## (11-20) intermetallic PdAu2 surface (space group R-3m), 8.5 Å film
AM05 results
remark: doubtful: it includes the strain energy of another functional's geometry
surface energy: 1.61 J m-2

## (11-20) ordered Cd0.6Zn0.4S0.4Se0.6 surface (space group R3m), 4.1 Å film
DFT-r2SCAN results
surface energy: 0.30 J m-2

## (100) intermetallic Ba2MgBi2 surface (space group Cmc21), 7.5 Å film
DFT-r2SCAN results
surface energy: 0.69 J m-2

## manganese zinc fluoride MnZnF4 (space group P21/c), (010) surface plane, 9.6 Å film
DFT-HSE06 results
remark: not the ground state
surface energy: 0.50 J m-2

## tantalum niobium germanide TaNb2Ge2 (space group P4/mbm), (100) surface plane, 6.8 Å film
DFT-HSE06 results
remark: doubtful: it includes the strain energy of another functional's geometry
surface energy: 2.40 J m-2

## (11-20) intermetallic BaGa surface (space group P63/mmc), 16.8 Å film
BEEF-vdW results
remark: doubtful: it includes the strain energy of another functional's geometry
surface energy: 0.53 J m-2

## (110) intermetallic MnCo4Al5 surface (space group P4/mmm), 8.0 Å film
HISS results
remark: doubtful: it includes the strain energy of another functional's geometry
surface energy: 1.66 J m-2

## Co5Ga4Al (space group P4/mmm), (101) surface, 8.3 Å film
MACE-MPA-0 (machine-learned potential) results
surface energy: 2.24 J m-2

## (100) intermetallic Mg4AgCu surface (space group I422), 13.0 Å film
HISS results
remark: doubtful: it includes the strain energy of another functional's geometry
surface energy: 1.00 J m-2

## MgRhSb (space group F-43m), (110) surface, 10.9 Å film
DFT-PBEsol results
surface energy: 1.10 J m-2

## Hf2Pt3 (space group I4/mmm), (001) surface, 7.3 Å film
DFT-r2SCAN results
surface energy: 2.13 J m-2

## (101) intermetallic Nb2Co2In surface (space group P4/mbm), 4.2 Å film
BLYP results
remark: doubtful: it includes the strain energy of another functional's geometry
surface energy: 1.50 J m-2